Ni3CuZn4 (I4/mmm), (110) surface, spin polarization neglected by r2SCAN → γ_surf 1.76 J m-2
Ba3Rh2O9 (P63/mmc), (0001) surface by r2SCAN → γ_surf 0.33 J m-2